Simulation summary

We ran RPBE-D3//r²SCAN+rVV10 on SiH3(NMe2) adsorbed on Si(111), with one OH on each top Si atom (not dissociated, surface concentration 0.87E14 cm-2) (remark: not checked against measurements; an idealized termination) and found that its binding energy to the surface (negative if bound) is -0.56 eV.
We ran PBEsol on (Sr, Sn) co-doped layered hexagonal GaN with 12.5% Sr and 12.5% Sn on the cation sites, layers held flat (zero pressure, one Ga₃₆Sr₆Sn₆N₄₈ SQS) (remark: not checked against measurements) and found that its ΔE relative to wurtzite is 357.5 meV per formula unit.
We ran r²SCAN+rVV10 on polar orthorhombic Hf₀.₅Zr₀.₅O₂ (space group 29) with a cation-site Ti fraction of 12.5% (uniform cation-plane-crossing switching path through Pbcm (oxygen crosses), (001) film, ε_biax = -2%, one quasirandom Hf₁₄Zr₁₄Ti₄O₆₄ cell) and found that its average displacement of the anions with respect to the cations is 0.664 Å and its mean effective charge of an anion over its switching displacement is -1.96 e.
We ran r²SCAN+rVV10 on a freestanding ZrO₂ membrane with (100) faces and 6 cation layers, derived from the polar oIII polymorph (Pca2_1) (polar axis c, 1×2 cell, bare, doped with 1 N for O and 1 F for O per 51 Å² cell, dopants in the outermost cation layer) (remark: this method missed its lab check; the doped film is only metastable with the dopants in the middle) and found that its segregation energy relative to the middle of the film (negative if favorable) is -0.812 eV per N.
We ran r²SCAN+rVV10 on the band of the antisymmetric N-H stretch of weakly hydrogen-bonded NH2 bonded to Si (one mode per cell) at the reacting site after the step N-H* + Si(nPr)(OMe)3 → N-Si(nPr)(OMe)2* + MeOH on β-phase Si₃N₄ (0001) surface with areal densities of 6.0 NH₂/nm² and 6.0 NH/nm² (cell area 1.5 nm²) (remark: not checked against measurements; the product may have lower forms) and found that its IR intensity per cell with the field normal to the surface is 6.4 km/mol.
When titanium interstitial in amorphous HfSiO₄ (q = 0, cell-to-cell mean) is calculated with r2SCAN (remark: a learned potential made the glass; charge or spin leaves the guest in some cells), the Bader charge of Ti at the transition state of migration is 1.46 e, the net spin moment at the migration saddle point is 2 Bohr magnetons, the nearest-neighbor distance of Ti at the transition state of migration is 2.08 Å and the saddle-point strain energy of the amorphous network during migration is 6.08 eV.
We ran DD-r²SCAN on the V_Ge-In_Ge complex in diamond-cubic Ge [Fd-3m, No. 227] (energetically preferred configuration in each charge state) (remark: the spin is unsure) and found that its minimum eigenvalue of the elastic dipole tensor P(q = -1), electron chemical potential at the VBM (positive for a defect that expands the host) is -17.6 eV, its middle of the three eigenvalues of the elastic dipole P, charge state q = -1, Fermi level pinned at the VBM, P > 0 for expansion is -2.0 eV and its P1 in the -1 charge state for EF = Ev (elastic dipole principal values ordered P1 ≥ P2 ≥ P3, positive for dilatation of the crystal) is -2.0 eV.
We ran PBEsol ΔSCF on r²SCAN+rVV10 geometries on an O atom (in a molecule with no bond to the surface; bonded to C; accepting 2 H bonds from O) of intact adsorbed benzaldehyde on surface-hydroxylated (0001) α-Al₂O₃ (areal density of bridging OH = 15.3 nm⁻²) (surface concentration Γ = 0.73 nm⁻²) (remark: not checked against measurements; less sure, as electrons probably drifted into a level that the hole pulls down) and found that its core-level O 1s binding-energy shift (relative to O bonded to C in gaseous benzaldehyde) is -1.17 eV.
When La diffusing by the vacancy mechanism in NbN [P-6m2, No. 187] (substitutional on the Nb site, paired with V_Nb) is calculated with PBEsol on r²SCAN geometries (remark: not checked against measurements; activation energies built on it missed their lab check), the barrier to migration parallel to the (001) plane is 3.62 eV, the upper limit on the migration energy for diffusion in all three dimensions is 3.80 eV and the energy of the highest solute–vacancy exchange transition state above the lowest-energy solute–vacancy pair is 1.37 eV.
When a W_In center in zinc-blende InAs (q = +1, spin state 2S = 2) is calculated with PBEsol (remark: the host's gap nearly or wholly closes in this functional), the W–As bond-stretching stiffness for each of the 4 As atoms closest to W is 9.1 eV/Å².
We ran LAK ΔSCF on r²SCAN geometries on an N atom (bonded to 1 Al at 1.93 Å and 4 Ta at 2.16 to 2.37 Å; bonded to the added Al; 0.3 Å into the electrode from the electrode's outer plane) at Al on Ta's site (in the electrode's outer plane) in a stack of TaN(001)/a-HfO₂/TaN(001) MIM structure with 4.8 added oxygen atoms per nm² (remark: atoms' shifts narrowly missed their lab check; one small model of the interface; the stack has a lower, rebuilt form) and found that its XPS binding-energy shift of N 1s from the same atom's defect-free value is -0.43 eV.
When the reaction OH* + NH3 → NH2* + H2O (surface group's replacement) on α-cristobalite SiO₂(101) at a hydroxyl coverage of 4.9 nm⁻² (one OH per silanol Si) (1.63 nm² supercell) is calculated with r²SCAN+rVV10 (remark: not checked against measurements; a higher saddle may lie on the way), the ΔE‡ relative to the adsorbed reactants is 1.70 eV, the transition-state energy relative to the separated reactants is 0.97 eV and the transition-state energy relative to the adsorbed products is 1.26 eV.
We ran r²SCAN with semicore states on a Ga atom (bonded to 4 O at 1.79 to 1.87 Å) in amorphous Ga-Zn-O with Ga:Zn = 1:1 (quenched sample no. 5, free of defects) (remark: such values missed their lab check; a learned potential made the glass) and found that its gallium-71 quadrupolar coupling C_Q is -21.5 MHz.
We ran harmonic transition-state theory on RPBE//rev-vdW-DF2 on the reaction Rh(MeCp)(chd)* + H* → Rh(chd)* + MeCpH* on Rh(100) (MeCpH: 1-methylcyclopentadiene, chd: 1,3-cyclohexadiene) (remark: the path may rise further; only an estimate, as no saddle converged) and found that its common logarithm of the rate constant of the back reaction in s⁻¹ per site, at 300 °C and unit coverages is 1.4.
When a Pdᵢ center in bixbyite Dy₂O₃ is calculated with G₀W₀@r²SCAN + r²SCAN relaxation energies (remark: a lower state may be missing; less sure for a partly filled d or f shell; an unsure finite-size correction; the host's gap may be too narrow; not converged with the cell's size; not checked against measurements), the trap level Et − Ev (4+/3+) is 0.78 eV.
When cleavage of SiH₄* into SiH₃* + H* on a δ-Ni₂Si(100) slab (cell axes b < a < c) terminated by Ni and pre-covered by 5.7 Cl per nm² (surface cell area 1.05 nm²) is calculated with optB88-vdW//rev-vdW-DF2 (remark: the same calculation in rev-vdW-DF2 missed its lab check on clean surfaces' barriers), the intrinsic activation energy of the surface step, from the adsorbed reactant is 0.43 eV, the Ea of the reverse step, with the products adsorbed apart as the reference is 0.55 eV, the ETS relative to the gas-phase reactant is -0.89 eV and the difference in gas-referenced transition-state energy between the covered and clean surfaces (covered − clean) is 0.57 eV.